| formula | space group | method | ρ$_{calc}$ [g/cm³] | decomposition energy ΔE$_d$ (compound minus competing phases) [meV atom⁻¹] |
|---|---|---|---|---|
| manganese tetrafluoride | Pna2$_1$, orthorhombic | r²SCAN+U | 3.83 | 6 |